First-principles data

crystal  symmetry  case  theory  remark  result
two-atom system of uncharged S and Ru in free space  -  lowest state found, head-on (180° c.m. scattering), c.m. energies  scalar-relativistic MP2  not checked against measurements  distance of closest approach r_0 at E = 3000 eV 0.3723 Å
Al3Y  P63/mmc  0.2 at.% excess Al  RPBE + dilute-defect thermodynamics  the same calculation in r2SCAN missed its lab check on diffusion in compounds; a lower path may exist  Q_eff(V_Y, ⟂ c, 300 °C) = E_f + E_m 3.81 eV; effective activation energy for divacancy-mediated diffusion in the basal plane at 300 °C (formation + migration) 4.44 eV; effective activation energy for Y interstitial-mediated diffusion in the basal plane at 300 °C (formation + migration) 7.43 eV
gas-phase reaction HfCp2(OH)2 → HfCp2(OH) + OH  -  -  PBE0-D3(BJ)  not checked against measurements  bond dissociation enthalpy at 298 K 451.1 kJ mol⁻¹; ΔS of reaction at T = 298 K and p = 1 bar 174 J/(mol K)
one F atom replacing one O atom in amorphous In-Ga-Zn oxide (In:Ga:Zn atomic ratio 2:3:1)  -  mean for 6 sites with 1 indium and 2 gallium next to the oxygen being replaced  hybrid DFT (HSE06)  a learned potential made the glass; not checked against measurements; some of its traps are shallow in r2SCAN, and may ionise in a larger cell  E_CBM - E(+/−) -0.74 eV
Ta2N  P-31m  Ag on Ta's site, rich limits set by the pure elements or spontaneous vacancies, ignoring other compounds  DFT (r2SCAN)  not checked against measurements  solution energy of Ag under Ta-rich conditions, relative to bulk Ag 3.38 eV; solution energy of Ag under N-rich conditions, relative to bulk Ag 1.84 eV
clean Si0.25Ge0.75(001)-(2×1) surface of a layer commensurate with the silicon lattice (−3.0% in-plane strain)  -  reaction BH3(g) → BH2* + H* (dissociative adsorption) at the two atoms of one dimer (bare Si and bare Si), 2.36 nm² surface cell  r2SCAN+rVV10  not checked against measurements; one random arrangement of the alloy  reactant adsorption energy (negative if bound) -2.11 eV; E(product) − E(separated reactants) -2.07 eV
gallium- and gadolinium-codoped wurtzite AlN, with 16.7% and 16.7% of cation sites occupied, respectively  -  fully relaxed Al32Ga8Gd8N48 supercell, one special quasi-random structure  r2SCAN+rVV10  -  mean Z*_⊥(Al), perpendicular to c 2.61 e; mean Z*_33 of Al (3 ∥ c) 2.72 e; mean Z*_⊥(Ga), perpendicular to c 2.62 e; mean Z*_33 of Ga (3 ∥ c) 2.76 e; mean Z*_⊥(Gd), perpendicular to c 3.23 e; mean Z*_33 of Gd (3 ∥ c) 3.37 e
otherwise unpassivated Si(001)-(2×1)  -  reaction Cl* + H* → HCl(g) (recombinative desorption) at the two atoms of one dimer (Ge-Cl and Ge-H), 2.36 nm² surface cell  r2SCAN+rVV10  this method missed its lab check on barriers  ΔE‡ 1.66 eV; reverse barrier height with respect to the products in their adsorbed state 0.04 eV; overall energy barrier including desorption (largest rise from any state to a later one) 1.98 eV
diamond cubic Si  Fd-3m  C on Si's site next to interstitial Cu, net spin 1 μB at charge 0 and 0 μB at charge -1, in a metastable form at charge 0  DFT (r2SCAN)  one charge is never the lowest (negative U); the pair isn't bound at some charges; such energies were too low in their lab check  E_opt (vertical), electron photoionization to the conduction band from charge -1 0.63 eV; vertical transition energy for radiative hole capture, initial charge state -1 0.14 eV
amorphous In-Ga-Zn oxide (In:Ga:Zn = 1:1:2)  -  In atom (bonded to 6 O; 2.87 Å from the defect) at interstitial H (charge +1; as a hydroxyl; nearest metals Zn at 2.3 Å, Zn at 2.5 Å, Ga at 2.5 Å, In at 2.9 Å and Ga at 3.0 Å)  DFT (r2SCAN)  such values missed their lab check, which had only other elements; a learned potential made the glass  ¹¹⁵In NMR quadrupolar coupling parameter C_Q -256 MHz; asymmetry parameter η of the electric field gradient tensor 0.83
amorphous SiO2 with 4.1 OH/nm²  -  reaction C7H18NO2Si* + H* → C3H9N + C4H10O2Si* at a full inhibitor layer of (3-aminopropyl)triethoxysilane (bound by APTES + H* → SiC7H18NO2* + C2H6O; 1.4 per nm²), 1.45 nm² supercell  r2SCAN+rVV10  this method missed its lab check on layers' densities and losses; one patch of a glass that a learned potential made; the slab has a lower form  reaction energy to the adsorbed products 0.71 eV; energy of reaction to the separated products 1.24 eV; E_des of the gaseous product 0.52 eV
iridium  Fm-3m  (331) facet, unreconstructed (111) vicinal  LDA on rescaled PBEsol geometries  not checked against measurements  γ_surf 3.3 J/m2